Computed values

Within r²SCAN+rVV10, the reaction AlCl3(g) → AlCl2* + Cl* (dissociative adsorption) at two bonded surface atoms (bare Ge and bare Ge) on H-covered Ge(110) surface, apart from the reacting sites (1.36 nm² cell) is found to have a R(Al-Ge) in the transition-state geometry, new bond of 2.44 Å, a R(Cl-Ge) in the transition-state geometry, new bond of 2.23 Å, a R(Al-Cl) in the transition-state geometry, bond broken of 3.55 Å and a minimum possible magnitude of the imaginary frequency at the saddle point of 25 cm^-1.